Compound; Symmetry; System; Theory; Electron affinity χ [eV]
rhombohedral KZn₄P₃; R-3m; (11-20)-oriented surface, 6.0-Å-thick slab; r2SCAN+rVV10; 3.65